First-principles data

When a surface Zn atom (bonded to H and 3 O; 1.0 Å below the adsorbate-free surface's top heavy atom) beside reacted SiH4 (split into SiH3 (on O) and H (on Zn)) on hydroxylated wurtzite ZnO(0001) surface with 5.6 OH per nm² in bridge sites (at a coverage of 0.92/nm²) is calculated with PBEsol ΔSCF on r²SCAN+rVV10 geometries (remark: its lab check passed, but had no case like this; the slab has an unscreened polarization field; the slab's own field lowers the top's lines by roughly 0.2 eV against the substrate's; its calibration, in a metal, may not carry over; other products may be lower), the binding energy Eb of the zinc 2p3/2 level with respect to the vacuum level of the surface without adsorbates (calibrated to one measured line) is 1024.03 eV.
When a Zn atom (in C2H5Zn; bonded to C, and to 3 N of the surface) of the adsorbed product of the step N-H* + ZnEt2 → N-ZnEt* + C2H6 on fully NH-covered TiN(111), with NH on the N sites that continue the bulk lattice (at a coverage of 1.08/nm²) is calculated with RPBE ΔSCF on r²SCAN+rVV10 geometries (remark: its lab check passed, but had no case like this; an idealized termination; its calibration, in a metal, may not carry over; the product may have lower forms; the hole is probably overscreened in this small cell), the Zn 2p3/2 core-level binding energy relative to EF (calibrated against one experimental peak) is 1021.70 eV.
When a Zn atom (in C2H5Zn; bonded to C, and to 2 O of the surface) of reacted ZnEt2 (split into C2H5Zn (on O) and C2H5 (on Al)) on bare a-Al₂O₃ surface (at a coverage of 0.90/nm²) is calculated with PBEsol ΔSCF on r²SCAN+rVV10 geometries (remark: its lab check passed, but had no case like this; one small patch, and a learned potential made the glass; its calibration, in a metal, may not carry over; other products may be lower), the binding energy Eb of the zinc 2p3/2 level with respect to the vacuum level of the surface without adsorbates (calibrated to one measured line) is 1027.71 eV.